First-principles data

DFT (r2SCAN) predicts that PbZn2O4 in Imma has a bulk elastic modulus of 146 GPa.
DFT-PBE gives Tm5Ag12In3 in R-3m a bulk elastic modulus of 80 GPa.
DFT-PBE predicts that A15 V3Sb has a bulk elastic modulus of 174 GPa.
Experimentally, KVO3 (Pbcm) has a bulk modulus of 84.7 GPa (single crystal, linear P-V fit, diamond-anvil single-crystal XRD). DFT (r2SCAN) predicts that KVO3 in Pbcm has a bulk elastic modulus of 33 GPa.
DFT-PBE gives ThB6 in Pm-3m (non-spin-polarized) a bulk elastic modulus of 198 GPa.
r2SCAN+rVV10 predicts that spinel CdIn2Se4 in Fd-3m has a bulk elastic modulus of 63 GPa.
DFT-PBE gives PbMnO3 in P63/mmc a bulk elastic modulus of 127 GPa.
DFT (r2SCAN) predicts that LaMn2GeSi in I4mm has a bulk elastic modulus of 83 GPa.
DFT (r2SCAN) predicts that SrOsB in P4/nmm has a bulk elastic modulus of 44 GPa.
DFT (r2SCAN) gives Mg2PbN in P63/mmc a bulk elastic modulus of 69 GPa.
DFT (r2SCAN) predicts that Ni2Ga3Bi in P-3m1 (non-spin-polarized) has a bulk elastic modulus of 52 GPa.
DFT-PBE predicts that monoclinic RuP4 has a bulk elastic modulus of 149 GPa.